crystal	space group	method	remark	formation energy from the elements [eV per atom]	observed
AlLaH6	R-3m	PET-OMAD-S (machine-learned potential)	-	-0.20	-
ScTi2N3	Immm	TPSS	doubtful: it includes the strain energy of another functional's geometry	-1.86	-
zinc-blende CdSe	F-43m	DFT-LDA	doubtful: it includes the strain energy of another functional's geometry	-0.53	CdSe (P63mc): formation enthalpy = -32.6 kcal/mol (300 K)
Re3S4Cl	P-1	DFT-LDA	doubtful: it includes the strain energy of another functional's geometry	-0.76	-
orthorhombic TiLaO3	-	SevenNet-l3i5 (machine-learned potential)	-	-3.23	-
Al4ZnCdO8	C2/m	RPBE	doubtful: it includes the strain energy of another functional's geometry	-2.14	-
NbTaS4	Cm	PET-MAD-S 1.6 (machine-learned potential)	doubtful: it includes the strain energy of another functional's geometry	-1.21	-
ZnCd2MgS4	Pm	GGA-PBEsol	-	-0.87	-
BaNCSCl	P21/m	GGA-PBE	doubtful: it includes the strain energy of another functional's geometry	-1.14	-
Sn2AuCu5	Amm2	PET-OMAD-S (machine-learned potential)	-	-0.02	-
GeSiN2O	Cm	GGA-PBEsol	-	-1.22	-
ZnMn	Pm-3m	GGA-PBE	doubtful: it includes the strain energy of another functional's geometry	0.05	-
Hg2Mg	I4/mmm	GGA-PBEsol	-	-0.22	formation enthalpy = -60.5 kJ/mol (298 K, Knudsen effusion mass spectrometry)
NbTa2C3	P-3m1	SevenNet-0 (machine-learned potential)	-	-0.61	-
HfMoN2	P-6m2	DFT-LDA	doubtful: it includes the strain energy of another functional's geometry	-1.25	-
GaAlPSb	R3m	revPBE	doubtful: it includes the strain energy of another functional's geometry	-0.24	-